Calculated properties

MgLu2Zn [Fm-3m]; PBEsol; resistivity ρ at 300 K: 46.6 μΩ cm
BaPtSi3 [I4mm, #107]; WC; D(E) averaged from about 0.2 eV below to about 0.2 eV above EF: 0.332 states/eV per atom
SnSi3 [Cmcm], -0.75% biaxial strain in the (100) plane; PBEsol; lattice parameter a: 8.211 angstrom; lattice constant b: 11.44 angstrom; cell length c: 3.894 angstrom; density: 3.686 g/cm^3; average distance from each atom to its closest neighbor: 2.419 angstrom; distance from silicon to the closest atom in its first coordination shell: 2.365 angstrom
BaPdZn2Ge [Imm2, #44], under an applied pressure of 2 GPa; HSE12s; atomic volume: 21.2 Å³ per atom
CuAuV2O6 [R3]; OFR2 (remark: doubtful: it relaxed to a cell whose proportions differ from the given one's by over 8%); hole eff. mass (directional harmonic avg.): 2.024 m_e; E_mix (ref. CuVO3 and AuVO3, both R-3): 39.27 meV per atom
Ca2PbS3 [P-3m1, #164]; HSE06; CBM effective mass: 0.33 m_e
AgCuAl2 [Pmmm, #47]; GAM (remark: without LO-TO splitting); highest optical phonon frequency at Γ: 289 cm⁻¹
BaSr3Hg4In4 [Pm], on the lattice of BaSr3Zn4In4; PET-OMat-S (machine-learned potential); softest optical mode frequency at q = 0 (negative if unstable): 35.90 cm⁻¹